When the (Cl_O + V_Zr) complex in monoclinic zirconium(IV) oxide is calculated with r²SCAN (remark: Cl_O–v_Zr can rearrange into a lower defect), the metastable (-1/-2) defect level above the top of the valence band is 1.47 eV and the metastable (-2/-3) defect level above the top of the valence band is 1.04 eV.
When the (V_O + V_O) complex in indium gallium zinc oxide (InGaZnO4) (P2/m, No. 10) (alloy in an ordered configuration) is calculated with r²SCAN (remark: v_O–v_O(+4) may not be converged), the metastable (+4/+3) defect level above the top of the valence band is 1.11 eV.